Computed values

compound, symmetry, functional, remark, result
Ba2AgZrTe5, Cmc21, r2SCAN+rVV10, -, volume 33.4 Å³/atom
Tl2AgGaF6, Fm-3m, DFT-r2SCAN, -, nearest neighbours (Ga–F) 1.90 Å; nearest neighbours (Ag–F) 2.40 Å; nearest neighbours (Tl–F) 3.05 Å
Pd5SbTe, P4/mmm, DFT-r2SCAN, -, bulk modulus 131 GPa
Ca2Ni2RhGe2, Pmma, DFT-r2SCAN, -, interband ε2 (0.5 eV) 44; interband ε2 (0.75 eV) 43; interband ε2 (1 eV) 45; interband ε2 (1.25 eV) 36; interband ε2 (1.5 eV) 24; interband ε2 (2 eV) 15
Ba2LaMoO6, C2/m, r2SCAN+U, -, elastic constant (C11) 206 GPa; elastic constant (C12) 74.4 GPa; elastic constant (C13) 103 GPa; elastic constant (C22) 200 GPa; elastic constant (C23) 100 GPa; elastic constant (C33) 194 GPa
Mn2NiCuSb2, R3m, DFT-r2SCAN, -, states at Fermi level with spin-orbit coupling 0.18 per eV per atom
LaFe2Si, R-3m, DFT-r2SCAN, -, field gradient Vzz (La) -15.9 ×10²¹ V/m²; field gradient's asymmetry (La) 0.00; quadrupole coupling size (La) 79.4 MHz; highest NQR line (La) 17.0 MHz; field gradient Vzz (Fe) 5.65 ×10²¹ V/m²; field gradient's asymmetry (Fe) 0.00
C11H9BrN2O2, P-1, r2SCAN+rVV10, -, calculated band gap 3.17 eV
GeSb4S7, P21/m, r2SCAN+rVV10, -, elastic constant (C46) -2.7 GPa
AgSbS2, Pnma, DFT-r2SCAN, -, nearest neighbours (Sb–S) 2.44 Å; nearest neighbours (Ag–S) 2.53 Å
Mo3Fe3C, Fd-3m, r2SCAN + SOC, -, "orbital moments (spins along a, Mo) -0.003 μB"
C8H5LiO4, P2_1/c, r2SCAN+rVV10, -, hole mass (at 10° from the normal to the bc plane) 1.0 m_e; hole mass (at 10° from c) 5.3 m_e; hole mass (along b) 34 m_e
MgNb2V2O8, C2, r2SCAN+U, -, field gradient Vzz (Mg) 0.95 ×10²¹ V/m²; field gradient's asymmetry (Mg) 0.91; quadrupole coupling size (Mg) 4.58 MHz; highest NQR line (Mg) 1.23 MHz
NiVTe, P-3m1, r2SCAN+rVV10, -, net spin moment (with spin-orbit coupling) 0.15 μB per formula unit
Ni4Ir3, I4/mmm, DFT-r2SCAN, -, log moment slope with log volume 2.20; hydrostatic bulk modulus 251 GPa
FrH2Cl, Pmmn, r2SCAN+rVV10, -, distance to the next valence band 0.00 eV
BaSn2Te3, P-3m1, r2SCAN+rVV10, -, electron density of states mass 0.30 m_e; effective density of conduction states at 300 K 4.2e+18 per cm³; distance to the next conduction band 0.26 eV; hole mass 0.26 m_e; hole density of states mass 0.27 m_e; effective density of valence states at 300 K 3.5e+18 per cm³
Cs2LiEuBr6, Fm-3m, r2SCAN+rVV10 shifted to the HSE06 gap, -, refractive index at long wavelengths 1.96; electronic permittivity 3.84; refractive index at 589 nm 1.57; onset of direct absorption at 1 per μm 1.44 eV; calculated onset above band gap 0.04 eV; onset of direct absorption at 10 per μm 1.71 eV
C15H8BrNS2, P-1, r2SCAN+rVV10, -, calculated least direct gap 2.23 eV
Sr2MgPt4As3, P-4m2, DFT-r2SCAN, -, reflectance (450 nm) 37 %; reflectance (550 nm) 49 %; reflectance (633 nm) 47 %; reflectance (650 nm) 48 %
Ca4Ag5Si3, Cm, DFT-r2SCAN, -, energy of formation -0.40 eV/atom
Ti3Ni4P4, Immm, DFT-r2SCAN, -, mean Bader basin volume (Ti) 9.6 Å³; mean Bader basin volume (Ni) 10.8 Å³; mean Bader basin volume (P) 16.0 Å³
La2IrAgZn4, Amm2, DFT-r2SCAN, elastically unstable, elastic constant (C44) -6.8 GPa; elastic constant (C55) 21.8 GPa; elastic constant (C66) 51.6 GPa
CrSbTe3, Pnma, r2SCAN+rVV10, -, mean Bader basin volume (Cr) 12.5 Å³; mean Bader basin volume (Sb) 27.6 Å³; mean Bader basin volume (Te) 35.4 Å³